Simulation summary

Within HSE06 on r²SCAN+rVV10 geometries, HfO₂, tetragonal, S.G. P42/nmc, cation sites 3.12% Si and 3.12% Sn (zero external stress, random alloy modelled by one Hf₃₀SiSnO₆₄ SQS) (remark: not checked against measurements; the tetragonal cell is distorted, and is tetragonal only on average) is found to have a calculated E_g (counting any defect levels) of 5.78 eV.

(Sr, Si)-codoped AlN in the rocksalt structure (4.17% and 4.17% of cation sites, respectively) (zero external stress, random alloy modelled by one Al₄₄Sr₂Si₂N₄₈ SQS) was studied in r²SCAN (remark: the same calculation in HSE06 missed its lab check), where its calculated E_g (counting any defect levels) equals 4.13 eV.

Within HSE06 on r²SCAN+rVV10 geometries, perovskite-phase BaZrO₃ with 1 zinc and 2 tantalum co-substituted for zirconium in every 8 formula units (energetically most favorable arrangement found, stress-free cell (P4/mmm)) (remark: not checked against measurements; its symmetry isn't settled) is found to have a calculated E_g of 3.98 eV.

Within GGA-PBEsol, aluminum and tantalum co-doped Hf₀.₅Zr₀.₅O₂, antipolar orthorhombic phase (Pbca), at 6.25% and 6.25% of cation sites, respectively (film constrained in plane to the (001) net of the polar phase, biaxially strained by 0%, own lowest-energy orientation, alloy modeled by one Hf₁₄Zr₁₄Al₂Ta₂O₆₄ SQS) (remark: not checked against measurements) is found to have a calculated E_g (counting any defect levels) of 3.64 eV.

monoclinic (P21/c) ZrO2 with Ga on 9.38% of the cation sites and V on 9.38% of the cation sites (stress-free, one quasi-random Zr26Ga3V3O64 cell) was studied in r²SCAN+rVV10 (remark: not checked against measurements), where its calculated E_g (counting any defect levels) equals 2.40 eV.

indium-doped ZrO₂, monoclinic P21/c polymorph, 6.25% cation-site substitution, 1.56% of O sites vacant as compensation (film constrained in plane to the (111) net of the polar phase, biaxially strained by +2%, own lowest-energy orientation, alloy modeled by one Zr₃₀In₂O₆₃ SQS) was studied in HSE06 on r²SCAN+rVV10 geometries (remark: not checked against measurements), where its calculated E_g (counting any defect levels) equals 4.81 eV.

polar orthorhombic (Pca21) Hf0.75Zr0.25O2 with Ba on 3.12% of the cation sites and compensating vacancies on 1.56% of the O sites (stress-free, one quasi-random Hf23Zr8BaO63 cell) was studied in HSE06 on r²SCAN+rVV10 geometries (remark: not checked against measurements), where its calculated E_g (counting any defect levels) equals 5.36 eV.

a 6-layer stack of WS2 in AbA BcB CaC AbA BcB AbA stacking (sites lettered from the bottom, anions in capitals) was studied in HSE06 on r²SCAN+rVV10 geometries (remark: not checked against measurements), where its calculated E_g equals 1.57 eV.

Within r²SCAN+rVV10, yttrium-doped HfO₂, monoclinic P21/c polymorph, 12.5% cation-site substitution, 3.12% of O sites vacant as compensation (film constrained in plane to the (001) net of the polar phase, biaxially strained by -2%, own lowest-energy orientation, alloy modeled by one Hf₂₈Y₄O₆₂ SQS) (remark: not checked against measurements) is found to have a calculated E_g (counting any defect levels) of 4.24 eV.

Within HSE06 on r²SCAN+rVV10 geometries, nitrogen-deficient layered hexagonal AlN (no buckling allowed) with Mg at a cation fraction of 6.25% compensated by vacancies at 2.08% of the nitrogen positions (zero external stress, random alloy modelled by one Al₄₅Mg₃N₄₇ SQS) (remark: this method missed its lab check) is found to have a calculated E_g (counting any defect levels) of 2.04 eV.

Within HSE06 on r²SCAN+rVV10 geometries, Pca2₁ HfO₂ with Ba on 6.25% and Mo on 6.25% of the cation sites (cell relaxed to zero stress, single Hf₂₈Ba₂Mo₂O₆₄ SQS, all units switched together through Pbcm, oxygen penetrating the cation planes) is found to have a calculated E_g (at the transition state) of 2.88 eV.

polar o-phase (Pca21) ZrO₂ containing uncompensated O vacancies at a site concentration of 3.12% (coherent with the polar phase's (001) plane at -2% biaxial strain, in its own energetically preferred orientation, Zr₃₂O₆₂ simulation cell) was studied in HSE06 on r²SCAN+rVV10 geometries (remark: not checked against measurements), where its calculated E_g (counting any defect levels) equals 2.19 eV.

Within HSE06, Pca2₁ HfO₂ with Mg on 3.12% and Nb on 6.25% of the cation sites (zero external stress, random alloy modelled by one Hf₂₉Nb₂MgO₆₄ SQS) (remark: not checked against measurements) is found to have a calculated E_g (counting any defect levels) of 4.73 eV.

wurtzite AlN co-doped with Ca (16.7% of cation sites) and Ge (16.7% of cation sites) (zero external stress, random alloy modelled by one Al₃₂Ca₈Ge₈N₄₈ SQS) was studied in HSE06 on r²SCAN+rVV10 geometries (remark: this method missed its lab check), where its calculated E_g (counting any defect levels) equals 2.93 eV.

Pca2₁ Hf₀.₅Zr₀.₅O₂ with Ba on 3.12% and W on 3.12% of the cation sites (cell relaxed to zero stress, single Hf₁₅Zr₁₅BaWO₆₄ SQS, all units switched together through Pbcm, oxygen penetrating the cation planes) was studied in HSE06 on r²SCAN+rVV10 geometries, where its calculated E_g (at the transition state) equals 3.61 eV.

TiO₂ in the rutile structure with Ti partially replaced by Sb and Li (3 and 1, respectively, in 16 formula units) (space group C2, fully optimized lattice, most stable atomic arrangement found) was studied in GGA-PBEsol (remark: not checked against measurements; the rutile cell can't hold a distortion that may lower it; its symmetry isn't settled), where its calculated E_g equals 1.87 eV.